Calculated properties

- Y$_4$Ru$_3$In (P4/mmm, tetragonal): r²SCAN plasma frequency 4.35 eV, rms Fermi velocity 5.41 ×10⁵ m/s, resistivity times mean free path 15.0 ×10⁻¹⁶ Ω m², lowest plasma frequency 4.19 eV, highest plasma frequency 4.66 eV, resistivity times mean free path along best axis 13.7 ×10⁻¹⁶ Ω m²
- Gd$_2$Sc$_2$Ge$_2$O (I4/mmm, tetragonal): r²SCAN magnetisation 1.30 T, spin polarisation at Fermi level 44 %
- LiRaYS3 (Cmcm): r²SCAN formation energy -2.22 eV per atom
- Y6Ge2SiTe3 (C2/m): r2SCAN+rVV10 (remark: metallic, and in good metals electrons carry most of the heat) bulk over shear modulus 1.52, longitudinal sound speed 4.74 km/s, transverse sound speed 2.80 km/s, mean sound speed 3.11 km/s, Debye temperature 307 K, minimum lattice thermal conductivity 0.63 W/(m K)
- La$_3$SbPO (P2$_1$/m, monoclinic): r2SCAN+rVV10 unscreened plasma energy of free electrons 2.15 eV, least unscreened plasma energy over polarisations 1.72 eV, lowest plasmon 12.15 eV, sunlight absorbed by an opaque piece 70 %, daylight through a 10 nm film 52 %, width of hyperbolic range 0.00 eV
- Ti$_8$C$_4$O$_3$N (R-3m, rhombohedral): r²SCAN permittivity at 633 nm (ε1) -4.2, permittivity at 633 nm (ε2) 9.1
- Ti$_3$ZnN (Cmcm, orthorhombic): r²SCAN formation energy -1.00 eV per atom
- Gd3Mg2Au3Al (Amm2): r²SCAN calculated band gap 0.00 eV
- AuGaTe$_3$ (P-1, triclinic): r2SCAN+rVV10 elastic constant (C44) 27.3 GPa, elastic constant (C55) 9.8 GPa, elastic constant (C66) 12.6 GPa, elastic constant (C14) 7.2 GPa, elastic constant (C15) 7.8 GPa, elastic constant (C16) 8.2 GPa
- Cs$_6$OCl$_4$ (R-3c, rhombohedral): r2SCAN+rVV10 formation energy -2.03 eV per atom
- Au5Zn4Sn (P4/mmm): r²SCAN formation energy -0.14 eV per atom
- KBaHI$_2$ (P4/nmm, tetragonal): r2SCAN+rVV10 electron density of states mass 1.0 m_e, effective density of conduction states at 300 K 2.5e+19 per cm³, distance to the next conduction band 0.55 eV, hole mass 3.6 m_e, hole density of states mass 7.3 m_e, effective density of valence states at 300 K 5e+20 per cm³
- C$_{12}$H$_{10}$Br$_2$O$_3$ (P-1, triclinic): r2SCAN+rVV10 shifted to the HSE06 gap onset of direct absorption at 1 per μm 4.26 eV, calculated onset above band gap 0.07 eV, onset of direct absorption at 10 per μm 4.38 eV, direct absorption at 589 nm 0.00 per μm, efficiency of an ideal solar cell 0.5 μm thick by direct absorption 0.0 %
- Pd2Se3S (C2/m): r2SCAN+rVV10 electrons per atom (filled shells, Pd 4d) 8.7, band centre from the Fermi level (filled shells, Pd 4d) -4.10 eV, electrons per atom (filled shells, Se 4p) 4.2, band centre from the Fermi level (filled shells, Se 4p) -3.63 eV, electrons per atom (filled shells, S 3p) 4.4, band centre from the Fermi level (filled shells, S 3p) -3.62 eV
- Y$_4$CoBi (C2/c, monoclinic): r²SCAN nearest neighbours (Y–Co) 2.84 Å, nearest neighbours (Y–Bi) 3.22 Å
- Ba$_3$Au$_5$ (Cmcm, orthorhombic): r²SCAN formation energy -0.81 eV per atom
- LiCu$_2$F$_5$ (Cmcm, orthorhombic): HSE sizes of the largest moments within atomic spheres (Cu) 0.82 μB
- V$_2$IrSi$_2$ (P4/mbm, tetragonal): r²SCAN bulk modulus 183 GPa
- LaGaV$_2$O$_8$ (P-3m1, trigonal): r²SCAN distance to the next valence band 0.25 eV
- Ti$_2$Ta$_8$Ir (C2/m, monoclinic): r²SCAN mean Bader charge (Ti) 1.00 e, mean Bader charge (Ta) 0.03 e, mean Bader charge (Ir) -2.20 e
- Rb$_3$BS$_3$ (P2$_1$/c, monoclinic): HSE calculated band gap 3.70 eV
- Ba$_2$SrGa$_2$Si$_2$ (Immm, orthorhombic): r²SCAN bulk modulus 38 GPa
- RaMnSbF (P4/nmm): r2SCAN+rVV10 mean Bader basin volume (Ra) 29.4 Å³, mean Bader basin volume (Mn) 16.6 Å³, mean Bader basin volume (Sb) 40.9 Å³, mean Bader basin volume (F) 15.7 Å³
- Mn$_3$Sb$_2$ (R-3m, rhombohedral): r²SCAN plasma frequency 2.12 eV, rms Fermi velocity 2.72 ×10⁵ m/s, resistivity times mean free path 32.2 ×10⁻¹⁶ Ω m², lowest plasma frequency 1.62 eV, highest plasma frequency 2.33 eV, resistivity times mean free path along best axis 27.0 ×10⁻¹⁶ Ω m²